Formula, System, Functional, Remark, Result
bare W(110), "reaction MoCl5 → MoCl5* (between the inhibitors) at a full inhibitor layer of ethanol (bound by EtOH → C2H5O* + ½ H2; 6.7 per nm²), 1.48 nm² cell, gas at 10 Pa", transition-state theory on optB88-vdW//r²SCAN+rVV10, "not checked against measurements; each molecule is taken to wait as the bound ion; from a constrained structure, not a true saddle; the adsorbed precursor is ionized, so this holds only at about one per cell; the inhibitors move aside, over an unknown barrier; the top may be a constrained point on the way into the layer; with estimated vibrations", log10 of the rate constant of the reaction from the adsorbed state in s⁻¹ (400 °C) -1.4
Se vacancy in free-standing puckered monolayer SnSe, -, HSE06, an unsure charge correction; such values missed their lab check, transition level above valence band (+2/+1) 0.32 eV; transition level below conduction band (+2/+1) 1.28 eV; transition level relative to the vacuum level (+2/+1) -4.45 eV; transition level above valence band (0/-2) 1.17 eV; transition level below conduction band (0/-2) 0.43 eV; transition level relative to the vacuum level (0/-2) -3.60 eV
layered hexagonal (held flat) AlN with Ca on 33.3% of the cation sites and Ta on 16.7% of the cation sites, "stress-free, one quasi-random Al24Ca16Ta8N48 cell", r²SCAN+rVV10, not checked against measurements, energy relative to the wurtzite phase 80.8 meV per formula unit
"the aqueous conversion of [Cu(C5H8NO2)(H2O)] (distorted T-shaped, singlet, ligand bound by 1 amine N and 1 carboxyl O) to [Cu(C5H8NO2)(H2O)2] (seesaw, singlet, ligand bound by 1 amine N and 1 carboxyl O)", "balanced by liquid water; ligand, in any protonation state: L-prolinate", r²SCAN-D4/SMD//B3LYP-D4 with no outer waters, not checked against measurements, standard Gibbs energy change at 25 °C 14.2 kJ/mol